[DFT-PBEsol] Si_Co substitution at the CSL Σ5 (310)[001] symmetric tilt boundary in CaF2-structured CoSi2, antisite atoms at a planar density of 1 per 0.89 nm² (remark: not checked against measurements): min E_seg vs. substitutional solute in bulk CoSi2 (E_seg < 0: segregation favored) = -1.22 eV
[RPBE] Si substituting for Co at the coincidence interface of Si-terminated CoSi2(111) with N-terminated WC-type TaN(0001), 7:12 surface-cell coincidence at 10.9° rotation, TaN strained by -2.2% and -2.2%, one antisite atom per 0.86 nm² (remark: not checked against measurements; an idealized interface, with no sites tried inside the TaN; a lower structure may exist; the clean interface may be only metastable): min E_seg vs. substitutional solute in bulk CoSi2 (E_seg < 0: segregation favored) = -1.01 eV
[DFT-r2SCAN] C-for-Si substitution at the β-Si3N4(0001)/Si-terminated CoSi2(111) CSL interface, on the most strongly compressed Si site, 0.49 nm²/solute, 4:1 matched surface cells, rotated 0°, Si3N4 strained by -1.2%/-1.2% (remark: not checked against measurements; an idealized interface, with no sites tried inside the Si3N4; the solute relaxes over 1 Å off that site): impurity segregation energy with respect to a substitutional lattice site in bulk CoSi2 (negative if bound) = -0.65 eV